ZrZnIn (Cmmm) | DFT (r2SCAN) | formation energy relative to the convex hull: 28 meV atom⁻¹
Pd(SO$_4$)$_2$ (C2/m, no. 12), absolute temperature 600 K | r2SCAN+rVV10 | median v$_g$ of heat-carrying phonons along the direction of lowest κ: 1.1 km/s | median relaxation time of heat-carrying phonons along the lowest-κ direction: 2.6 ps